| crystal | space group | system | method | initial modulus of elasticity [GPa] |
|---|---|---|---|---|
| WC | P-6m2 | WC-type structure, in compression along [2-1-10], other stresses relaxed | r2SCAN | 643 |
| AlAs | F-43m | compressive loading in the [111] direction, uniaxial stress state | r2SCAN | 140 |